DFT results

1. wurtzite GaN co-doped with Zn (25% of cation sites) and Sn (25% of cation sites), zero stress, single Ga24Zn12Sn12N48 SQS, monodomain state: r2SCAN+rVV10 (remark: the gap is narrow, which makes responses unsure) e33 (clamped-ion) -0.82 C/m², e33^int 1.85 C/m², C33 (clamped-ion) 405 GPa
2. cation-codoped polar orthorhombic HfO2 containing Ba (6.25% of cation sites) and W (6.25% of cation sites), σ = 0, Hf28Ba2W2O64 SQS (one configuration), monodomain, direction 1 = longest axis, direction 3 = +P defined from the fluorite structure: r2SCAN+rVV10 e33 (clamped-ion) 0.61 C/m², e33^int -2.50 C/m², C33 (clamped-ion) 439 GPa
3. polar orthorhombic (Pca21) Hf0.5Zr0.5O2 with Ca on 3.12% of the cation sites, compensating vacancies on 1.56% of the O sites and uncompensated vacancies on 1.56% of the O sites, stress-free, one quasi-random Zr16Hf15CaO62 cell, single domain, axis 1 the long one and 3 along the polarization as counted from fluorite: r2SCAN+rVV10 e33 (clamped-ion) 0.60 C/m², e33^int -1.72 C/m², C33 (clamped-ion) 430 GPa
4. cation-codoped polar orthorhombic ZrO2 containing Ge (6.25% of cation sites) and Ti (6.25% of cation sites), σ = 0, Zr28Ge2Ti2O64 SQS (one configuration), monodomain, direction 1 = longest axis, direction 3 = +P defined from the fluorite structure: r2SCAN+rVV10 (remark: the polar phase is strongly distorted) e33 (clamped-ion) 0.47 C/m², e33^int -2.70 C/m², C33 (clamped-ion) 444 GPa
5. wurtzite ZnO with Cd on 25% of the cation sites, (0001) film at -3% biaxial strain, one quasi-random Zn36Cd12O48 cell, single domain: r2SCAN+rVV10 e33 (clamped-ion) -0.72 C/m², e33^int 1.80 C/m², C33 (clamped-ion) 331 GPa
6. wurtzite ZnO co-doped with Li (16.7% of cation sites) and Ga (16.7% of cation sites), zero stress, single Zn32Li8Ga8O48 SQS, monodomain state: r2SCAN+rVV10 e33 (clamped-ion) -0.54 C/m², e33^int 1.87 C/m², C33 (clamped-ion) 312 GPa
7. cation-codoped polar orthorhombic HfO2 containing Ca (3.12% of cation sites) and Mo (3.12% of cation sites), σ = 0, Hf30CaMoO64 SQS (one configuration), monodomain, direction 1 = longest axis, direction 3 = +P defined from the fluorite structure: r2SCAN+rVV10 e33 (clamped-ion) 0.62 C/m², e33^int -2.08 C/m², C33 (clamped-ion) 449 GPa
8. polar orthorhombic (space group No. 29) HfO2 co-substituted with Al (3.12% of cation sites) and Y (3.12% of cation sites) plus compensating O-site vacancies (1.56% of O sites), σ = 0, Hf30AlYO63 SQS (one configuration), monodomain, direction 1 = longest axis, direction 3 = +P defined from the fluorite structure: r2SCAN+rVV10 e33 (clamped-ion) 0.57 C/m², e33^int -1.98 C/m², C33 (clamped-ion) 449 GPa
9. wurtzite ZnO with scandium substituted on 8.33% of cation sites and a compensating cation-vacancy concentration of 4.17% of cation sites, zero stress, single Zn42Sc4O48 SQS, monodomain state: r2SCAN+rVV10 (remark: functionals disagree widely) e33 (clamped-ion) -0.59 C/m², e33^int 2.45 C/m²
10. Cd-substituted wurtzite ZnO (8.33% cation-site substitution), (0001) film, +3% epitaxial strain, one Zn44Cd4O48 SQS supercell, single-domain state: r2SCAN+rVV10 e33 (clamped-ion) -0.56 C/m², e33^int 2.46 C/m², C33 (clamped-ion) 259 GPa